Calculated properties

cubic Ru2MoGa [Fm-3m]
functional: PBE
total magnetic moment per atom: 0.0 μB per atom

(C3N3Cl3)(Cl2)2 [Cm]
functional: r2SCAN+D4
total magnetic moment per atom: 0.0 μB per atom

CaMg2TeO6 [R3]
functional: r2SCAN
total magnetic moment per atom: 0.0 μB per atom

cubic KAgTa2O6 [Fm-3m]
functional: r2SCAN
total magnetic moment per atom: 0.0 μB per atom

hexagonal DyPdCd [P-62m]
functional: PBE
remark: 4f moments left out
total magnetic moment per atom: 0.0 μB per atom

Mg7Zn [Im-3m]
functional: r2SCAN
total magnetic moment per atom: 0.0 μB per atom

monoclinic Ca4U2O9 [C2/c]
functional: r2SCAN
total magnetic moment per atom: 0.0 μB per atom

orthorhombic VMoCo2B6 [Amm2]
functional: PBE
total magnetic moment per atom: 0.0 μB per atom

orthorhombic potassium hexafluoroantimonate [Ccce]
functional: r2SCAN
total magnetic moment per atom: 0.0 μB per atom

trigonal U3ZrN4Se2 [P-3m1]
functional: r2SCAN
remark: the magnetic order is undecided
total magnetic moment per atom: 0.6 μB per atom

orthorhombic Co2IrPd2 [Immm]
functional: r2SCAN
total magnetic moment per atom: 1.1 μB per atom

monoclinic Cs2BaVI6 [P2_1/c]
functional: PBE
total magnetic moment per atom: 0.0 μB per atom

hexagonal Ba3Hf2ZrO9 [P6_3/mmc]
functional: HSE06
total magnetic moment per atom: 0.0 μB per atom

orthorhombic ZrBC [Cmcm]
functional: r2SCAN
total magnetic moment per atom: 0.0 μB per atom

Cs3FeS3 [P-62m]
functional: r2SCAN
total magnetic moment per atom: 0.0 μB per atom

rhombohedral HgNiF6 [R-3]
functional: r2SCAN+U
total magnetic moment per atom: 0.0 μB per atom